{"compound": "an O vacancy near the interface of orthorhombic HfO2(100) on amorphous SiO2", "system": "3.0 Å into the orthorhombic HfO2 from interface 2, at a site bonded to 4 Hf", "method": "HSE06 hybrid DFT", "remark": "one site in one model; shallow levels aren't counted; the defect moves or rebonds away from this site; a nearby site is lower; a lower state of another sort isn't counted", "most stable charge state for EF at the valence band maximum of orthorhombic HfO2 [e]": 2, "equilibrium defect charge state for EF at the orthorhombic HfO2 CBM [e]": -2}